Q: What does PBE give for Na₃CuO₂ (R-3c, No. 167)?
A: The cell parameter a is 6.796 Å, the cell parameter along the c axis is 13.71 Å, the ρ_calc is 2.990 g/cm³, the ⟨dNN⟩ is 2.100 Å and the mean separation ⟨d⟩ between copper and its 2 closest neighbors is 1.808 Å.

Q: What does PBEsol give for CdHgSTe (Pmm2, No. 25) (remark: doubtful)?
A: The polycrystalline shear modulus in the Voigt-Reuss-Hill approximation is 13.27 GPa, the polycrystalline Young's modulus (Hill) is 36.55 GPa and the Poisson's ratio from the Hill-averaged bulk and shear moduli is 0.377.

Task: estimate the MACE-MPA-0 (machine-learned potential) result for ordered AlP₀.₇₅As₀.₂₅ (R3m, No. 160).
Answer: K0 94 GPa

Task: estimate the MACE-MPA-0+D3(BJ) (machine-learned potential) result for Hf₂GeSiO₈ (I-4, No. 82).
Answer: C44 82.91 GPa, maximum zone-centre phonon frequency ω_max of the modelled cell 820.4 cm-1, Poisson's ratio from the Hill-averaged bulk and shear moduli 0.310, polycrystalline longitudinal elastic wave velocity vl 6.781 km/s, aggregate shear-wave velocity VS 3.561 km/s and θD from the mean sound velocity 548.5 K

Task: estimate the PBE result for the (100) HgMg₂SeTe₂ surface (Imm2, No. 44) (film thickness 6.7 Å) (remark: doubtful: it includes the strain energy of another functional's geometry).
Answer: surface formation energy 0.26 J/m2

Task: estimate the vdW-DF result for BaPbTiSnO₆ (Imm2, No. 44).
Answer: cell volume per atom 15.9 Å³/atom

Task: estimate the SevenNet-0 (machine-learned potential) result for the (10-10) surface of InAlN2 (R-3m) (5.4 Å film).
Answer: surface formation energy 1.37 J/m2

Q: What does LDA give for cobalt on the copper site (Co_Cu) (site 2 of 3) in PtCu (P3m1, No. 156) (dopant: Co, 16.7%)?
A: The cell parameter a is 2.671 Å, the cell parameter along the c axis is 12.72 Å, the mean dopant–neighbour distance over the 12 closest atoms is 2.590 Å and the relative variation of the volume per atom is -0.398 %.

Task: estimate the WC result for the (110) cubic SrF₂ surface (film thickness 10.4 Å).
Answer: surface formation energy 0.70 J/m2
In experiments on SrF2 (fluorite, Fm-3m), the surface energy is 0.356 J/m² (controlled cleavage).

Task: estimate the PBEsol result for the (110) TiTaRuCo surface (P4mm, No. 99) (film thickness 6.4 Å).
Answer: net spin moment 0.07 μB per atom

Q: What does PBEsol give for the (100) CaMnBi₂ surface (P4/nmm, No. 129) (film thickness 9.0 Å) (remark: not the ground state)?
A: The surface formation energy is 0.60 J/m2.

Task: estimate the LDA result for a two-dimensional crystal of PbPTe₃ (R-3, No. 148) (2-layer stack).
Answer: calculated minimum direct band gap 1.084 eV